First-principles data

At the SevenNet-l3i5 (machine-learned potential) level, V2WTa2 (R-3m) (remark: without LO-TO splitting) shows a top zone-centre optical mode of 233 cm-1.

At the MACE-MPA-0 (machine-learned potential) level, Co2NiAl (P4/mmm) (at p = 6 GPa) (remark: without LO-TO splitting) shows a top zone-centre optical mode of 336 cm-1.

According to r²SCAN, CaPb2SnTe4 (P4/mmm) (biaxial ε_∥ = +2.4%, (001) plane) (remark: without LO-TO splitting) has a top zone-centre optical mode of 153 cm-1.

According to HISS, rhombohedral Bi2Te3 (R-3m) (-3.6% uniaxial strain along [1-100], other dimensions held) has a computed lowest direct bandgap of 0.875 eV. Experiment gives unstrained Bi2Te3 (R-3m) a smallest direct gap of 0.18 eV.